[r²SCAN] Hf8CuRuRh2 (space group I4/mmm): density = 13.43 g/cm³, mean distance to the nearest neighbour = 2.815 Å, lattice constant a = 4.585 Å, mean distance from the Hf site to its 14 nearest neighbours = 3.099 Å
[r²SCAN] Li3AgTe (lithium silver telluride) (space group P63/m): density = 3.780 g/cm³, mean distance to the nearest neighbour = 2.626 Å, lattice constant a = 7.263 Å, lattice constant c = 4.929 Å, mean distance from the Li site to its 4 nearest neighbours = 2.917 Å